Simulation summary

WSSe in R3m, ultrathin sheet, 2L / PBE+D3(BJ) (remark: doubtful) / conduction-band effective mass 0.68 mₑ
CrSBr in Pmmn, ultrathin sheet, 2L / HSE03 / maximum atom-resolved spin moment 3.097 Bohr magnetons
ZrTiW2N2 in Amm2 / PBE / cell length a 3.050 Å / length of lattice vector b 7.045 Å / c 7.447 Å / crystal density 11.10 g/cm3
Li5Bi in R32, neutral Li vacancy (next to 3 Bi and 9 Li), 24-atom cell, Bi-rich / PBEsol (remark: doubtful: it includes the strain energy of another functional's geometry) / defect formation energy 0.2 eV
CsCl, (110) film, about 14 Å thick, with Br for the outermost Cl / PBE0+D3(BJ)-ATM / EA 0.6 eV
SbPbAsO6 in P312, (11-20) surface, 10.4 Å film / PBEsol / EA 4.6 eV
PdNiGeSi(100) surface in Pmn2₁, 3.4-Å-thick slab / AM05 (remark: doubtful: it includes the strain energy of another functional's geometry) / γ_surf 1.5 J m-2
ordered Mg₀.₅Zn₀.₅O in P4̄m2 / mBJ / calculated maximum gap around the Fermi energy 3.798 eV / calculated HOMO-LUMO gap 3.798 eV; vs experimental value: Mg0.5Zn0.5O (alloy): band gap 4.5 eV (film, metastable solid solution)